Crystal & Space group & Functional & Remark & Energy of formation [eV per atom] & lab value \\
\hline
ZnPbSeTe & R3m & LDA & doubtful: it includes the strain energy of another functional's geometry & -0.25 & - \\
Nb4AsP3 & Pmm2 & PBE & doubtful: it includes the strain energy of another functional's geometry & -0.93 & - \\
α-gallium(III) arsenate & P3121 & r²SCAN & doubtful: it includes the strain energy of another functional's geometry & -1.65 & formation enthalpy -240.6 kcal/mol (298 K) \\
SnIn3Cu2Au2 & Pmm2 & PBE & - & -0.09 & - \\